Calculated properties

r2SCAN+D4 gives telluronevskite (Bi3TeSe2) [P-3m1] a magnetic moment of 0.00 μB per atom.
r2SCAN+U gives AgCuVO4 [No. 62] a magnetic moment of 0.00 μB per atom.
DFT (r2SCAN) predicts that ZrFeSi2 [No. 64] has a magnetic moment of 0.01 μB per atom.
r2SCAN+rVV10 gives BiInO2 [No. 194] a magnetic moment of 0.00 μB per atom.
r2SCAN+rVV10 gives ordered Hg0.25Zn0.75Te [No. 121] a magnetic moment of 0.00 μB per atom.
r2SCAN+rVV10 predicts that 1T-titanium(IV) telluride [No. 164] has a magnetic moment of 0.00 μB per atom.
DFT-PBEsol gives Sr2AlGe3 [No. 62] a magnetic moment of 0.00 μB per atom.
r2SCAN+rVV10 predicts that In15VSe16S8 [Cm] (remark: the magnetic order is undecided) has a magnetic moment of 0.05 μB per atom.
r2SCAN+rVV10 gives Y2TeS2 [No. 71] a magnetic moment of 0.00 μB per atom.
DFT (r2SCAN) gives PrNi2Ga3 [No. 63] (remark: 4f moments left out) a magnetic moment of 0.00 μB per atom.
r2SCAN+rVV10 predicts that HgTl6 [No. 148] has a magnetic moment of 0.00 μB per atom.
DFT (r2SCAN) predicts that TiCoPt2 [P4/mmm] has a magnetic moment of 0.00 μB per atom.
r2SCAN+rVV10 gives La5Bi2Sb2 [No. 64] (remark: the magnetic order is undecided) a magnetic moment of 0.22 μB per atom.
r2SCAN+U predicts that Mn2FeCr3O8 [No. 166] has a magnetic moment of 0.00 μB per atom. Experiment gives MnFe0.5Cr1.5O4 (alloy, spinel, Fd-3m) a saturation moment per atom of 0.111 μB.
r2SCAN+rVV10 predicts that Ba2SnTe5 [No. 62] has a magnetic moment of 0.00 μB per atom.
DFT (r2SCAN) predicts that LaHf2Ir2 [No. 139] has a magnetic moment of 0.00 μB per atom.